First-principles data

Calculations on monoclinic In2AlAsSe3 (Cm) with r²SCAN+rVV10 and r²SCAN yield a main Raman peak position of 135 cm^-1, a percentage of the total Raman spectral area in the strongest line of 46, a scattering efficiency of the most intense Raman band of 5300 ×10⁻⁹ per cm per sr, a Raman scattering efficiency dS/dΩ summed over all modes of 11000 ×10⁻⁹ per cm per sr and an average high-frequency dielectric constant ε_∞ of 7.31. Calculations on monoclinic Cu2AsPO7 (Cm) with r²SCAN and HSE06 yield an optical dielectric constant of 3.28, an ionic part of the relative permittivity of 5.33, an index of refraction of 1.81, an optical birefringence of 0.146, a sub-bandgap reflectance of 0.083 and an electronic dipole polarizability of 13.2 Å³ per formula unit. Calculations on holes in orthorhombic Sr2Sn (Pnma) with HSE06+SOC yield a thermopower at 900 K for a doping level of 1e+18 cm⁻³ of -97 μV K⁻¹, a thermopower at 900 K for a doping level of 1e+19 cm⁻³ of 325 μV K⁻¹, a thermopower at 900 K for a doping level of 1e+20 cm⁻³ of 216 μV K⁻¹ and a thermopower at 900 K for a doping level of 1e+21 cm⁻³ of 77 μV K⁻¹. With r2SCAN meta-GGA, we obtain for zinc-blende BeS (F-43m) (at 600 K) a phonon frequency at which cumulative κ_lat reaches 50% of the total of 157 cm^-1 and a phonon frequency at which cumulative κ_lat reaches 90% of the total of 266 cm^-1. With r²SCAN+SOC, we obtain for n-type conduction in monoclinic silicon pyrophosphate (P21/c) a thermopower at 300 K for a doping level of 1e+18 cm⁻³ of -412 μV K⁻¹, a thermopower at 300 K for a doping level of 1e+19 cm⁻³ of -220 μV K⁻¹ and a thermopower at 300 K for a doping level of 1e+20 cm⁻³ of -75 μV K⁻¹. Calculations on holes in monoclinic SrZnAs2O7 (P21/c) with r²SCAN+SOC (remark: The holes are so heavy that they may hop rather than move in bands, which the calculation assumes) yield a peak thermoelectric power factor per relaxation time at 300 K of 4.4 ×10¹⁰ W/(m K² s), a peak thermoelectric power factor per relaxation time at 600 K of 5.2 ×10¹⁰ W/(m K² s) and a peak thermoelectric power factor per relaxation time at 900 K of 5.4 ×10¹⁰ W/(m K² s). Calculations on half-Heusler YPdSb with r2SCAN meta-GGA yield a maximum longitudinal piezoelectric coefficient e_33* of 0.38 C m⁻², a maximum longitudinal piezoelectric strain constant of 3.8 pC/N, a highest shear-mode piezoelectric charge coefficient of 6.6 pC/N, an absolute value of the hydrostatic piezoelectric charge coefficient of 0.0 pC/N, a maximum longitudinal piezoelectric voltage coefficient g_33* of 23.6 mV m/N and a maximum k_t² of 0.6 %. Calculations on rhombohedral Na4BiIn3S8 (R-3m) with r2SCAN meta-GGA yield a mean force-constant self-term for Na of 32 N/m, a mean force-constant self-term for Bi of 129 N/m, a mean force-constant self-term for In of 106 N/m and a mean force-constant self-term for S of 91 N/m.